Calculated properties

| Crystal | Symmetry | System | measured | Functional | Result |
|---|---|---|---|---|---|
| Cs6PdI4 | R-3c | (21-31) surface | - | r²SCAN+rVV10 | E_surf 0.20 J/m2 |
| aluminum sulfide (Al2S3) | R-3c, No. 167 | - | density = 2.36 g/cm³ (γ); Al2S3 (P61): cohesive energy = 4.59 eV per atom (heats of formation) | r²SCAN | ρ_calc 2.89 g/cm³; cohesive energy Ec 4.42 eV atom⁻¹ |
| Zn8Ta7O24(HCO3) | Pm, No. 6 | - | - | r²SCANh | theoretical E_gap 4.76 eV |
| TiFe intermetallic | Pm-3m, No. 221 | - | - | r²SCAN | bulk modulus B0 207 GPa |
| zinc hafnium oxide (Zn2HfO4) | R-3, No. 148 | - | - | HSE | magnetic moment 0.00 μ_B/atom |
| barium bismuth indium oxide (Ba2BiInO6) | Fm-3m, No. 225 | - | - | r²SCAN | bulk modulus B0 132 GPa |
| Ge2O3 | R-3, No. 148 | - | - | r²SCAN | formation energy from the elements -1.56 eV atom⁻¹ |
| indium gallium aluminum antimonide (InGaAl2Sb4) | I-42m, No. 121 | - | - | r²SCAN | ρ_calc 4.92 g/cm³; signed distance to the hull of all other phases (positive above) 6 meV per atom; cohesive energy Ec 3.08 eV atom⁻¹ |
| cadmium hafnium oxide (Cd3Hf5O13) | R-3, No. 148 | (40-41) surface | - | r²SCAN | valence band maximum below the vacuum level 6.29 eV |
| CaLaAlSiN4 | P21, No. 4 | - | - | HSE | theoretical E_gap 4.04 eV |
| Ca4Cd3ZnHf8O24 | P-1, No. 2 | (001) surface | - | r²SCAN | valence band maximum below the vacuum level 6.81 eV |
| Ti4PdZnGa10 | Pmmm | - | - | r²SCAN | formation energy from the elements -0.43 eV atom⁻¹ |